According to PBE+D3(BJ), MoSSe [P-6m2] ((0001)-plane biaxial strain: +1.6%, cell clamped out of plane) (remark: doubtful) has a mean electronic relative permittivity of 13.86.

At the PBE+D3(BJ) level, Sn2S3Se [P3m1] (remark: doubtful) shows a mean electronic relative permittivity of 9.067.